Simulation summary

When the (100) surface of TaNbN2 (space group Imm2) (5.8 Å film) is calculated with PBEsol, the work function is 4.89 eV. We ran MACE-MPA-0 (machine-learned potential) on a neutral Si-on-Ni antisite (SiNi) (next to 2 Co, 4 Ge, 2 Ni and 2 Si) in monoclinic CoNi3SiGe3 (space group Pm) (relative to the pure elements, supercell of 32 atoms) and found that its formation energy is 1.87 eV.